Calculated properties

With r2SCAN on r2SCAN+rVV10 geometries, we obtain for a surface W atom (bonded to 10 W, and to 3 C of the adsorbate; 0.1 Å above the adsorbate-free surface's top heavy atom) beside intact adsorbed (benzene)(1,3-cyclohexadiene)ruthenium on clean W(110) surface (coverage 0.88 per nm²) (remark: partly dissociated, with a bond stretched by over 18%) a ground-state Bader charge of W of 0.39 e and a final-state partial charge on W from Bader analysis, including the charge of the core hole of -0.21 e.